DFT results

PBEsol gives strontium yttrium fluoride (SrYF5) (space group P-1, no. 2) a density of 3.857 g/cm³, a mean distance to the nearest neighbour of 2.211 Å, a lattice constant a of 3.616 Å, a lattice constant b of 4.563 Å, a lattice constant c of 7.722 Å and a mean distance from the Y site to its 4 nearest neighbours of 2.182 Å.